Within DFT (r2SCAN), the 119Sn Mössbauer resonance in Sr5Sn3F in I4/mcm, tetragonal is found to have a mean isomer shift against CaSnO3 or SnO2 of 1.91 mm/s. Y4GaBi in C2/c was studied in DFT (r2SCAN), where its states at the Fermi level per eV per atom of its element (Y 4d) equals 0.82, its states at the Fermi level per eV per atom of its element (Ga 4s) equals 0.013, its states at the Fermi level per eV per atom of its element (Ga 4p) equals 0.19, its states at the Fermi level per eV per atom of its element (Bi 6s) equals 0.011 and its states at the Fermi level per eV per atom of its element (Bi 6p) equals 0.11. Co3MnS4 in P-43m, cubic was studied in DFT (r2SCAN), where its gap slope with pressure equals -79.4 meV/GPa, its computed gap slope with log volume equals 3.10 eV, its computed least direct gap slope with log volume equals 4.62 eV, its log moment slope with log volume equals 0.45 and its hydrostatic bulk modulus equals 39.0 GPa. La6O8Se in R-3, rhombohedral was studied in DFT (r2SCAN), where its electron effective mass equals 1.30 electron masses. Within r2SCAN+rVV10, La4GaTe2Se in P2/m, monoclinic is found to have a bulk modulus of 59 GPa. Within DFT (r2SCAN), 3R-CaGe2 in R-3m is found to have a states at the Fermi level per eV per atom of its element (Ca 3d) of 0.22, a states at the Fermi level per eV per atom of its element (Ge 4s) of 0.016 and a states at the Fermi level per eV per atom of its element (Ge 4p) of 0.063. CrFe8 in I4/mmm, tetragonal was studied in DFT (r2SCAN), where its absorption of a small sphere in water (400 to 700 nm) equals 13 μm²/μm³ and its absorption of a small sphere in water (700 to 1350 nm) equals 4.4 μm²/μm³. Y4Rh5In in P4/mmm, tetragonal was studied in DFT (r2SCAN), where its nearest neighbours (Rh–In) equals 2.83 Å and its nearest neighbours (Y–Rh) equals 2.94 Å. Within DFT (r2SCAN), Na2AcPuO6 in P21/c is found to have a sizes of spin moments (with spin-orbit coupling, Pu) of 1.08 μB. LiGdCu2F8 in I222 was studied in DFT (r2SCAN), where its electron effective mass equals 7.50 electron masses. Within DFT (r2SCAN), MgNiAl3 in P21/m, monoclinic is found to have a plasma frequency of 5.81 eV, a rms Fermi velocity of 7.91 ×10⁵ m/s, a resistivity times mean free path of 12.2 ×10⁻¹⁶ Ω m², a lowest plasma frequency of 4.78 eV, a highest plasma frequency of 6.60 eV and a resistivity times mean free path along best axis of 9.52 ×10⁻¹⁶ Ω m². ErNiSi3 in Cmmm, orthorhombic was studied in DFT (r2SCAN) (remark: metallic, and in good metals electrons carry most of the heat), where its bulk over shear modulus equals 1.40, its longitudinal sound speed equals 6.32 km/s, its transverse sound speed equals 3.82 km/s, its mean sound speed equals 4.22 km/s, its Debye temperature equals 499 K and its minimum lattice thermal conductivity equals 1.2 W/(m K).